crystal & space group & system & method & result \\
\hline
Cd2SeS & I41/amd & - & DFT-r2SCAN & formation enthalpy -0.7 eV atom⁻¹ \\
calcium molybdenum oxide (Ca$_{9}$Mo$_{2}$O$_{9}$) & I4/mmm & (001) facet & DFT-r2SCAN & workfunction 3.2 eV \\
NaGeSiN$_{3}$ (110) & Cc & - & DD-RSH-CAM, as a correction to r2SCAN+rVV10 & ionization energy (IE) calculated with the DD-RSH-CAM hybrid functional 5.92 eV; electron affinity χ calculated with DD-RSH-CAM 0.08 eV \\
BiZnO3 & R3 & - & DFT-r2SCAN & mean atomic volume 13 Å³/atom \\